First-principles data

Formula & Case & Method & Remark & ¹⁷O QCC (C_Q) [MHz] \\
\hline
InGaZnO$_{4}$ in the amorphous phase & O atom (bonded to 2 In and 2 Zn; 2.82 Å from the defect) at an O vacancy (charge 0; the missing O was bonded to 3 In and 1 Ga; nearest metals Ga at 1.4 Å, In at 1.9 Å, In at 2.2 Å, In at 2.6 Å and Ga at 3.4 Å) & LAK on r²SCAN geometries & such values missed their lab check; a learned potential made the glass & 3.16 \\